Computed values

| compound | system | functional | calculated band gap E_g [eV] |
|---|---|---|---|
| monoclinic sodium hydroxide | (010) plane strained biaxially by +2.25%, remaining dimensions unchanged | GW (G0W0@PBE) | 5.71 |